Computed values

Formula & Symmetry & Theory & Bulk modulus B [GPa] \\
\hline
cubic Fe$_2$TiSi (iron titanium silicide) & Fm-3m & r²SCAN & 251 \\
orthorhombic Mn-Ni compound Mn$_5$Ni & Amm2 & r²SCAN & 95 \\
orthorhombic Sr$_2$Zn$_3$O$_5$ (strontium zinc oxide) & Amm2 & r²SCAN & 100 \\
cubic TiV$_2$O$_7$ (titanium vanadium oxide) & Pa-3 & r2SCAN+U & 68 \\
tetragonal Sc$_5$SiTe$_4$ & I4/m & r2SCAN+rVV10 & 66 \\
trigonal RbLiPbF$_6$ (rubidium lithium lead fluoride) & P-31c & r2SCAN+rVV10 & 29 \\
rhombohedral Na-Ag compound Na$_6$Ag$_7$ & R-3m & r²SCAN & 36 \\
monoclinic BaY$_4$Si$_5$O$_{17}$ & P2$_1$/m & r²SCAN & 118 \\